First-principles data

Formula	System	Method	Remark	Result
an N vacancy near the interface of Si3N4 on the polar faces of Al0.25Ga0.75N	0.8 Å into the Al0.25Ga0.75N from interface 2, the N face, (000-1), of Al0.25Ga0.75N against Si3N4, at a site bonded to 3 Ga + 1 Si	HISS	one site in one model; not converged with the cell's size; the same calculation in HSE06 missed its lab check	effective U for charge state -2 0.32 eV
interstitial O in amorphous InGaZnO4 (cooled at 270 K/ps)	at a site where it rests at charge 0 as a peroxide ion, with O bonded to Ga at 1.84 Å, Zn at 2.01 Å, and O bonded to In at 2.13 Å	HSE06 hybrid DFT	a learned potential made the glass; not checked against measurements, and a related check on crystals missed; a single hole may be bound too weakly; one site in one model; a lower form of another sort isn't counted	U_eff -0.57 eV
Si dangling bond with two N and one O back bonds near the Si(001)/Si4O5N2 interface	4.1 angstroms inside the Si4O5N2 (amorphous) from interface 1	HSE06 hybrid DFT	one site in one model; this method missed its lab check	effective U for charge state 0 1.43 eV
Si on C's site near the interface of SiO2 on 4H-SiC(11-20)	3.7 Å into the 4H-SiC from interface 2, at a site bonded to 4 Si	r2SCAN meta-GGA	one site in one model; includes a wider rearrangement of the stack; not converged with the cell's size; its depth differs with its charge; the same calculation in HSE06 missed its lab check	effective U for charge state +3 0.17 eV; effective U for charge state +2 1.02 eV; effective U for charge state +1 -0.93 eV